compound & space group & theory & result \\
\hline
KTbCr$_2$O$_8$ & P2$_1$2$_1$2$_1$, no. 19 & r²SCAN & effective mass of electrons 23.00 m0 \\
BaIrSn & C2/m, no. 12 & r²SCAN & electron occupation of the 5p subshell per tin atom 3.2; occupied Sn 5p band centre relative to E$_F$ -2.46 eV \\
CaLa$_2$Te$_3$ & Immm, no. 71 & r2SCAN+rVV10 & ρ × λ (worst axis) 30.9 ×10⁻¹⁶ Ω m² \\
BaCuSb & P$\bar{6}$m2, no. 187 & r2SCAN+rVV10 & rigidity modulus 32.9 GPa; Young's modulus 81.3 GPa; lateral contraction ratio ν 0.24; density 6.23 g/cm³; hydrostatic bulk modulus 50.5 GPa; A$_U$ 0.13 \\
NbCuZnGa & Pmmm, no. 47 & r²SCAN & lightness in the CIE L*a*b* color space 70; a* coordinate in CIELAB color space 0.00; colour coordinate b* -3; C*$_{ab}$ 3 \\
Y$_2$W$_2$C$_3$ & C2/m, no. 12 & r²SCAN & electron occupation of the 4d subshell per yttrium atom 2.0; electron occupation of the 5d subshell per tungsten atom 4.7; occupied W 5d band centre relative to E$_F$ -3.64 eV; electron occupation of the 2p subshell per carbon atom 3.3; occupied C 2p band centre relative to E$_F$ -4.00 eV \\
Cd2SbBr & I-42d & r2SCAN+rVV10 & average Cd Bader charge 0.53 e; average Sb Bader charge -0.46 e; average Br Bader charge -0.61 e \\
Ca$_5$Pd$_2$Au$_2$ & Cmce, no. 64 & r²SCAN & mean atomic volume 25.5 Å3/atom \\
NiZrHfSi2 & #12 & r²SCAN & ρ × λ (worst axis) 23.1 ×10⁻¹⁶ Ω m² \\
CdSrGeSe4 & #40 & r2SCAN+rVV10 & m*$_h$,b 0.39 m0; hole effective mass along c 0.96 m0; m$_h$* along a 2.2 m0 \\
WMnPt$_2$ & P4/mmm, no. 123 & r²SCAN & mean atomic volume 15.0 Å3/atom \\
CaMgAu$_2$ & R$\bar{3}$m, no. 166 & r²SCAN & density of states at the Fermi energy 0.43 per eV per atom \\